DFT results

compound; symmetry; theory; C33 [GPa]; C44 [GPa]; Poisson's ratio (Voigt–Reuss–Hill average); longitudinal wave speed cL in a polycrystal [km s⁻¹]; transverse acoustic velocity vT in polycrystalline form [km s⁻¹]; Debye characteristic temperature from elastic data [K]
Hf2LaNaO6; R3, No. 146; HSE06; 197.4; 75.98; 0.276; 5.760; 3.203; 447.8